Simulation summary

Calculations on PaHBr₂ (R3m) with r2SCAN+rVV10 yield a DOS at E_F of 0.046 per eV per atom.
Calculations on NiY₂Sb₂ (P6₃/mmc) with r2SCAN yield a DOS at E_F of 0.20 per eV per atom.